Calculated properties

* Ca2Pd2Sb(101) surface in C2/c, Pd termination above Ca: r2SCAN outward relaxation of surface Pd atoms relative to the slab center -0.31 Å
* Sr2MgReO6(20-1) surface in C2/m, a half layer of Mg termination above SrO2: r2SCAN outward relaxation of surface Mg atoms relative to the slab center -0.31 Å
* TmFe2O4(10-17) surface in R-3m, O termination above a half layer of Fe and O: r2SCAN outward relaxation of surface O atoms relative to the slab center -0.43 Å
* Rb2PdH4 in P42/mnm, (201) surface, ending in H over half a plane of Rb, H and Pd: r2SCAN outward relaxation of surface H atoms relative to the slab center -0.15 Å
* RhCu2(10-10) surface in P-3m1, Cu termination above Rh: r2SCAN outward relaxation of surface Cu atoms relative to the slab center -0.27 Å
* InS(110) surface in Pnnm, S termination above S and In: r2SCAN outward relaxation of surface S atoms relative to the slab center -0.91 Å
* BaPr2NiO5(010) surface in Immm, 2 O termination above BaPr2NiO: r²SCAN+U outward relaxation of surface O atoms relative to the slab center -0.58 Å
* CuScW2O8(1-11) surface in P-1, O termination above O and O: r2SCAN outward relaxation of surface O atoms relative to the slab center 0.29 Å
* Ag2CdGeTe2Se2 in C2, (001) surface, ending in half a plane of Cd over Te: r²SCAN+rVV10 outward relaxation of surface Cd atoms relative to the slab center -1.68 Å
* Zr5Si3N(11-22) surface in P6_3/mcm, Si termination above 2 Zr: r2SCAN outward relaxation of surface Si atoms relative to the slab center -0.23 Å
* LaAg2(011) surface in Imma, LaAg termination above Ag: r2SCAN outward relaxation of surface La atoms relative to the slab center -0.17 Å, outward relaxation of surface Ag atoms relative to the slab center -0.15 Å
* RbCrV2O7(11-2) surface in P2/c, a half layer of O termination above a half layer of O and O: r²SCAN+U outward relaxation of surface O atoms relative to the slab center 0.01 Å
* Mg2Au(001) surface in Pnma, Mg termination above Au: r2SCAN outward relaxation of surface Mg atoms relative to the slab center -0.12 Å
* Sr5Ta5O17(010) surface in Pnnm, Sr termination above O: r2SCAN outward relaxation of surface Sr atoms relative to the slab center -0.65 Å
* La3Au3Bi4(100) surface in I-43d, a half layer of La2Au2 termination above 2 Bi: r²SCAN+rVV10 outward relaxation of surface La atoms relative to the slab center -0.43 Å, outward relaxation of surface Au atoms relative to the slab center -0.62 Å
* ScRhZn4 in F-43m, (100) surface, ending in half a plane of Rh over 2 Zn: r2SCAN outward relaxation of surface Rh atoms relative to the slab center -0.50 Å